| compound | symmetry | theory | remark | excess enthalpy over a mechanical mixture of I4/mcm Ba3GeO and I4/mcm Ba3SiO [meV/atom] |
|---|---|---|---|---|
| Ba6SiGeO2 | I-42m, #121 | LAK | doubtful: it includes the strain energy of another functional's geometry | -0.203 |